Formula & Symmetry & Case & Functional & Remark & Largest single-atom μ$_{orb}$ (magnitude) [μ_B] \\
\hline
rock salt stannous telluride & Fm$\bar{3}$m, #225 & Ir atom occupying a Sn lattice site, substituted fraction x = 1/16 & HSE06+SOC & - & 0.213 \\
tetragonal YGaAl$_6$N$_8$ & P$\bar{4}$2m, #111 & neutral vacant Al site (site 1 of 3), periodic cell with 32 atoms & PBEsol+SOC & - & 0.000 \\
RbErO2 & R-3m & (11-20) surface, 3.4 Å film & r²SCAN+SOC & doubtful: the cells may be in different spin or electronic states, so their differences needn't come from the stated change & 0.952 \\
cubic WMo$_2$Cr & F$\bar{4}$3m, #216 & - & PBEsol+SOC & - & 0.004 \\